## MoHfN2 (No. 174), ε_[0001] = +1%, uniaxial
PBE results
mean transverse strain: -0.198 %

## CdMnCl4, sheet, -1% uniaxial strain in its plane, at right angles to a shortest lattice vector
PBEsol results
electron affinity: 4.34 eV

## CdMn2P2O10 (Fddd)
r2SCAN results
calculated gap between filled and empty bands at the mesh's k-points, which can be wider than the band gap (0 if under 0.1 eV): 0.00 eV

## wurtzite cadmium sulfide, +2.4% equibiaxial strain in (11-20)
PBEsol results
lattice constant a: 4.179 Å
lattice constant c: 6.882 Å
density: 4.731 g/cm³
mean distance to the nearest neighbour: 2.540 Å
shortest distance from Cd to its first shell of neighbours: 2.540 Å
longest distance from Cd to its first shell of neighbours: 2.555 Å
experimental value: unstrained CdS (hexagonal, P63mc): density 4.826 g/cm³ (single crystal, 298 K); unstrained CdS (wurtzite, P63mc): a = 4.137, c = 6.717 Å

## VHfO4 (No. 7)
r2SCAN results
lattice constant a: 4.865 Å
lattice constant b: 4.911 Å
lattice constant c: 5.314 Å
density: 7.718 g/cm³
mean distance to the nearest neighbour: 1.895 Å
β of the conventional cell: 96.02 °

## Mg3SSe2 (No. 119)
PBE results
calculated smallest direct gap: 2.689 eV

## Sn3S2Se4 (No. 164)
RPBE results
remark: doubtful: it includes the strain energy of another functional's geometry
formation energy: -0.23 eV per atom

## BiPbLi2Ca4 (No. 166)
PBE results
remark: doubtful
density of states within about 0.2 eV of the Fermi level: 0.513 states/eV per atom

## ordered Zr0.25Ti0.75GeSi (No. 5)
PET-MAD-S 1.6 (machine-learned potential) results
remark: without LO-TO splitting
highest zone-center phonon frequency: 368 cm⁻¹

## antiperovskite Ca3SnO (Pm-3m), -0.75% biaxial strain in the (001) plane
PBE results
energy relative to the unstrained cell: 0.851 meV/atom
mean in-plane stress, positive in tension: -0.861 GPa

## elpasolite cesium sodium lanthanum chloride (No. 225)
PBEsol results
volume: 32.5 Å³ per atom

## ordered Hf0.5Zr0.5O2 (No. 115)
PET-MAD-S 1.6 (machine-learned potential) results
volume: 11.2 Å³ per atom

## ordered InSe0.5S0.5 (No. 31), -0.8% equibiaxial strain in (001)
PBE+D3 results
mean electron effective mass: 0.29 electron masses

## Hf4Co4Ge7 (No. 139), +1% equibiaxial strain in (001)
PBE results
volume: 15.4 Å³ per atom

## A-type yttrium oxide (No. 164), +2% equibiaxial strain in (10-10)
LDA results
energy relative to the unstrained cell: 4.948 meV/atom
mean in-plane stress, positive in tension: 3.046 GPa

## GaIn2As3 (No. 156)
PET-MAD-S 1.6 (machine-learned potential) results
bulk modulus: 57 GPa